Computed values

With r²SCAN+rVV10, we obtain for O2SrTa in No. 12 (on the lattice of CaTaO2) (remark: doubtful) a mean Fermi velocity of 6.406 10⁵ m/s. With r²SCAN, we obtain for Cd2STe in R3m a volume of 30.1 Å³/atom. Calculations on AsSc2Te in No. 166 (+3% uniaxial strain along [11-20]) with CHGNet 0.3.0 (machine-learned potential) yield an energy relative to the unstrained cell of 2.183 meV/atom and a uniaxial stress, positive in tension of 0.967 GPa. Calculations on C4H8N10O8 in No. 2 (at 2 GPa) with DD-RSH-CAM yield a calculated band gap of 5.31 eV.